tetragonal ScPd2Ni [P4/mmm] (spins alternating (100) planes) was studied in DFT (r2SCAN), where its magnetization M equals 0.0 μ_B/atom.

Co4Pd3Ni3 [P3m1] (+2% uniaxial strain along [11-20], other dimensions held) was studied in hybrid DFT (HSE06), where its magnetization M equals 1.2 μ_B/atom.

cubic FeNiSn [F-43m] was studied in DFT-LDA, where its magnetization M equals 1.1 μ_B/atom.

Within hybrid DFT (HSE06), monoclinic Co4Ge [C2/c] is found to have a magnetization M of 1.4 μ_B/atom.

tetragonal VNi5As [P4/mmm] was studied in DFT-LDA, where its magnetization M equals 0.1 μ_B/atom.

Within DFT (PBEsol), tetragonal MgFeSn [P4/nmm] (spins up-down-up-down) is found to have a magnetization M of 0.0 μ_B/atom.

Within DFT (r2SCAN), monoclinic ZnVO3 [C2/c] (spins ferromagnetic) is found to have a magnetization M of 0.2 μ_B/atom.

monoclinic Fe3CoPt2 [P2/m] (-3.6% biaxial strain in the (010) plane, other dimensions held) was studied in TM, where its magnetization M equals 1.8 μ_B/atom.

cubic Ni4SnSiO8 [F-43m] (spins parallel) was studied in DFT-LDA, where its magnetization M equals 0.6 μ_B/atom.

Mn2Fe5Ni [P4mm] was studied in rev-vdW-DF2, where its magnetization M equals 1.8 μ_B/atom.

Within DFT (PBEsol), tetragonal MgCdCo2Ni2In2 [P-4m2] (at 4 GPa) is found to have a magnetization M of 0.1 μ_B/atom.

tetragonal Sc2ZrTiCo4 [P4/mmm] (+2.4% biaxial strain in the (100) plane) was studied in DFT (r2SCAN) (remark: doubtful), where its magnetization M equals 0.3 μ_B/atom.